First-principles data

## Ti$_5$Co$_6$Mo in Cmmm
PET-OMat-S (machine-learned potential) results
formation energy per atom: -0.30 eV per atom

## AlGaSb$_2$ in Pmm2
PET-OMAD-S (machine-learned potential) results
formation energy per atom: -0.12 eV per atom

## Co$_3$FeSi$_2$ in C2/m
DFT-PBEsol results
formation energy per atom: -0.46 eV per atom

## Pt$_3$Nb$_3$Ge$_2$Si in P$\bar{6}$2m
DFT-r2SCAN results
remark: doubtful: it includes the strain energy of another functional's geometry
formation energy per atom: -0.62 eV per atom

## CeZnCd in P63/mmc
SevenNet-l3i5 (machine-learned potential) results
formation energy per atom: -0.26 eV per atom

## B2 MgLa in Pm-3m
PET-MAD-S 1.6 (machine-learned potential) results
formation energy per atom: -0.13 eV per atom
measured: formation enthalpy = -5.7 kcal/mol (298 K)

## SnIn$_4$Sb$_2$Se in I$\bar{4}$2m
SCAN+rVV10 results
remark: doubtful: it includes the strain energy of another functional's geometry
formation energy per atom: -0.21 eV per atom

## Sn$_4$AuCo$_2$ in R$\bar{3}$m
DFT (LDA) results
remark: doubtful: it includes the strain energy of another functional's geometry
formation energy per atom: -0.08 eV per atom

## Lu2VNiO6 in R-3
DFT-r2SCAN results
formation energy per atom: -2.92 eV per atom

## monoclinic Hg2Zn6SeSTe6 in Cm, monoclinic
DFT-HSE06 results
formation energy per atom: -0.54 eV per atom

## PtSn$_2$VTe$_8$ in P3m1
r²SCAN+rVV10 results
remark: doubtful: it includes the strain energy of another functional's geometry
formation energy per atom: -0.27 eV per atom

## Rh$_5$Co$_3$ in P4/mmm
PET-OMat-S (machine-learned potential) results
formation energy per atom: 0.05 eV per atom

## Fe2Pt2CuNi2 in C2/m
PET-OMat-S (machine-learned potential) results
formation energy per atom: -0.12 eV per atom

## AlGaSc$_2$N$_4$ in P4mm
RPA@r²SCAN results
formation energy per atom: -1.38 eV per atom

## C$_4$H$_8$N$_2$O$_2$Te in P$\bar{1}$
rVV10 results
formation energy per atom: -0.13 eV per atom

## LiRbSiF$_6$ in P312
DFT-HSE06 results
formation energy per atom: -3.28 eV per atom

## Pb3Zn2SeTe4 in R3m
PET-OMat-S (machine-learned potential) results
formation energy per atom: -0.33 eV per atom

## Rh$_4$Sb$_4$SeS$_3$ in R3
SevenNet-0 (machine-learned potential) results
formation energy per atom: -0.55 eV per atom

## GaSr$_3$ in P4/mmm
DFT-HSE06 results
formation energy per atom: -0.18 eV per atom

## C$_{28}$H$_{24}$N$_2$O$_4$S$_4$ in P$\bar{1}$
rVV10 results
remark: doubtful: the cell isn't fully relaxed
formation energy per atom: -0.20 eV per atom

## Hg$_2$Pb$_4$S$_5$Se in P3m1
DFT-PBEsol results
formation energy per atom: -0.27 eV per atom

## Zn$_2$Cd$_3$Se$_4$Te in R3m
BEEF-vdW results
formation energy per atom: -0.58 eV per atom

## K2O in P42/mnm
TM results
remark: doubtful: it includes the strain energy of another functional's geometry
formation energy per atom: -1.01 eV per atom
measured: K2O (anti-fluorite, Fm-3m): formation enthalpy = -86.4 kcal/mol (298 K)

## Ni$_5$IrWTa in Amm2
PET-OMat-S (machine-learned potential) results
formation energy per atom: -0.27 eV per atom